Simulation summary

| Crystal | Symmetry | Theory | ρ [g/cc] | ⟨d_NN⟩ [Å] | Length of lattice vector a [Å] | b-axis lattice constant [Å] | Cell parameter along the c axis [Å] | Conventional unit cell angle β [°] |
|---|---|---|---|---|---|---|---|---|
| Ti2N2O | C2/m | HSE06 | 4.304 | 1.930 | 9.610 | 3.983 | 6.153 | 113.7 |